DFT results

Compound & Symmetry & Case & Theory & Remark & Maximum zone-center phonon frequency (no LO-TO splitting) [cm-1] \\
\hline
Ag5Sc & P4/mmm, #123 & - & DFT (PBEsol) & without LO-TO splitting & 203 \\
Zn2Ga2O5 & R3m & +3% biaxial strain in the (10-10) plane & r2SCAN meta-GGA & without LO-TO splitting & 698 \\
GaLaRh & C2/m, #12 & - & DFT (PBEsol) & without LO-TO splitting & 196 \\
Ba4S7SeSi2 & P1, #1 & - & DFT (PBEsol) & without LO-TO splitting & 529 \\
Ga5InP5Sb & P3m1, #156 & (0001) biaxial strain, ε = -1.2% & SevenNet-0 (machine-learned potential) & without LO-TO splitting & 337 \\
Hf4RhZn & P4/mmm, #123 & (001) plane strained biaxially by +3%, remaining dimensions unchanged & MACE-MPA-0 (machine-learned potential) & without LO-TO splitting & 143 \\
L12 FeNi3 & Pm-3m, #221 & - & r2SCAN meta-GGA & without LO-TO splitting & 292 \\
Pt2Si & I4/mmm & +2.4% biaxial strain in the (100) plane, other dimensions held & DFT (PBEsol) & without LO-TO splitting & 303 \\
CoO6Sr3 & C2/m, #12 & - & r2SCAN meta-GGA & without LO-TO splitting & 682 \\
ordered ZnS0.5Se0.5 & P-4m2, #115 & (001) biaxial strain, ε = +1.6% & DFT (PBEsol) & without LO-TO splitting & 306 \\
Cd2Ge2AsP3 & C2 & -2% uniaxial strain along [100] & HSE06 hybrid DFT & without LO-TO splitting & 393 \\
AuBiS2 & R-3m, #166 & (0001) biaxial strain, ε = -0.75% & DFT (PBEsol) & without LO-TO splitting & 396 \\
V3IrGeSi3 & R3 & - & r2SCAN meta-GGA & without LO-TO splitting & 437 \\
AuMgZnZr & F-43m, #216 & - & WC & without LO-TO splitting & 277 \\
Mo2NbTaW4 & P-4m2, #115 & - & DFT (PBEsol) & without LO-TO splitting & 253 \\
GeSi8C & R3m & +1.5% biaxial strain in the (10-10) plane & r2SCAN meta-GGA & without LO-TO splitting & 719 \\